Calculated properties

r²SCAN+rVV10//rev-vdW-DF2 run on Rh(EtCp)(cod) adsorbed on Rh(211) precovered with 1.1 (EtCp) per nm², 1.78 nm² cell, cod: 1,5-cyclooctadiene (remark: the same calculation in rev-vdW-DF2 missed its lab check on clean surfaces; an adsorbate's ring lies on the surface, and has nearly left its metal; an adsorbed state may be short-lived; the slab's lower magnetic state isn't used) finished: E_ads − E_ads(clean surface), positive if weaker = 0.77 eV
r²SCAN+rVV10//rev-vdW-DF2 run on MoO2(acac)2 adsorbed on Mo(321) precovered with 9.0 NH per nm², 1.67 nm² cell, acac: acetylacetonate (remark: the same calculation in rev-vdW-DF2 missed its lab check on clean surfaces; the layer rearranges into a higher form than its reference, and a lower one may exist; an adsorbed state may be short-lived; the search may have missed a lower arrangement of the layer; it binds differently on the clean surface) finished: E_ads − E_ads(clean surface), positive if weaker = 3.60 eV
optB88-vdW//rev-vdW-DF2 run on CH3CH2I(ads) on Ir(111) precovered with cyclopentadienyl (Cp) groups at 1.9 per nm², 1.61 nm² cell (remark: the same calculation in rev-vdW-DF2 missed its lab check on clean surfaces; the layer has a lower arrangement that the search missed; the clean surface's cell may differ in width) finished: E_ads − E_ads(clean surface), positive if weaker = 0.14 eV
rev-vdW-DF2 run on HCO adsorbate on Ru(0001) with a preadsorbed Me-amd density of 3.1 nm⁻², 1.59 nm² cell, Me-amd: N,N'-dimethylacetamidinate (remark: this method missed its lab check on clean surfaces; an adsorbed state may be short-lived; the clean surface's cell may differ in width) finished: E_ads − E_ads(clean surface), positive if weaker = 0.23 eV